crystal  symmetry  case  method  remark  maximum change in position of a host atom [Å]
hexagonal SrCu₃Ge₂  P6₃/mmc  neutral point defect Srᵢ, 36-atom cell  r2SCAN  -  0.528
Mg2Sc3Hf  P4/mmm  neutral Sc interstitial, 24-atom cell  r2SCAN  -  2.991
rhombohedral BaTi₄S₈  R-3m  neutral point defect Oᵢ, 26-atom cell  r2SCAN  -  0.205
orthorhombic Bi₂OS₂  Cmc2₁  neutral point defect V(Bi) (4-fold site), 30-atom cell  r2SCAN  -  1.498
monoclinic ordered InAs₀.₄Sb₀.₆  Cm  neutral point defect Oᵢ, 30-atom cell  r2SCAN  -  0.424
monoclinic GaAl₅P₃As₃  Pm  neutral point defect Pᵢ, 24-atom cell  r2SCAN  -  1.082
trigonal CsKSeF₆  P312  neutral point defect Kᵢ, 27-atom cell  r2SCAN  -  0.500
wurtzite ZnS  P63mc  neutral Zn interstitial, 36-atom cell  r2SCAN  -  0.132
CaLaCuSe2Te  Cmcm  neutral Cu-on-Te antisite, 36-atom cell  r2SCAN  -  0.190
In5GaAs5Sb  Cm  neutral As interstitial, 36-atom cell  r2SCAN  -  1.345
rhombohedral Ca₄AuAg₂  R-3m  neutral point defect Cᵢ, 28-atom cell  r2SCAN  -  0.365
SbTeI  C2/m  neutral Sb interstitial, 36-atom cell  r2SCAN+D3(BJ)  -  1.206
Ga4Al3P3As4  R3m  neutral P interstitial, 42-atom cell  r2SCAN  -  1.078
orthorhombic InGa₃Al₂P₆  C222  neutral point defect Gaᵢ, 24-atom cell  r2SCAN  -  0.145
cubic IrPt₃  Pm-3m  neutral point defect Hᵢ, 32-atom cell  r2SCAN  -  0.066
rhombohedral MgY₃Sc₃Se₈  R-3m  neutral point defect Hᵢ, 30-atom cell  r2SCAN  -  0.276
Cd3Zn5S4Se4  P3m1  neutral Zn interstitial, 48-atom cell  r2SCAN  -  0.239
Mo3Ni2N  P4132  neutral H interstitial, 24-atom cell  r2SCAN  -  0.096
trigonal ordered Hf₀.₅Ti₁.₅AlC  P3m1  neutral point defect Cᵢ, 32-atom cell  r2SCAN  -  0.121
monoclinic Sr₂ScSbO₆  C2/m  neutral point defect Liᵢ, 30-atom cell  r2SCAN  -  0.430
Mo6MnTe6  C2/m  neutral O interstitial, 26-atom cell  r2SCAN+rVV10  not the ground state  0.469
PtAu2  I4/mmm  neutral Pt interstitial, 27-atom cell  r2SCAN  -  1.112
Cs2NaAsBr6  Fm-3m  neutral Na interstitial, 30-atom cell  r2SCAN  -  1.133
trigonal sodium hexafluorozirconate (Na₂ZrF₆)  P-31m  neutral point defect Naᵢ, 27-atom cell  PBEsol  -  0.399